Simulation summary

Crystal, Symmetry, System, Theory, Relative enthalpy ΔH vs. the Fd-3m polymorph [meV/atom]
PbSnO3, No. 12, at 6 GPa, DFT (PBEsol), -84.29